Calculated properties

Compound, Symmetry, Functional, Bulk modulus [GPa]
hexagonal CaRh3Sn2, "P6/mmm, No. 191", PET-MAD-S 1.6 (machine-learned potential), 113